Calculated properties

Calculations on ordered Hf0.25Zr0.5Ti0.25S2 in C222 with GW (G0W0 from r2SCAN) yield a theoretical band-gap energy of 1.04 eV.